Calculated properties

We ran HSE06-D3(BJ)//r²SCAN+rVV10 on MoF6 adsorbed on a full inhibitor layer of acetylacetone (enol) (bound by Hacac → C5H7O2* + H*; 0.7 per nm²) on amorphous SiO2 surface bearing 4.1 OH groups per nm² (1.45 nm² cell) (remark: not checked against measurements; one patch of a glass that a learned potential made; the slab has a lower form) and found that its molecular ΔE_ads (negative for binding) is -0.76 eV.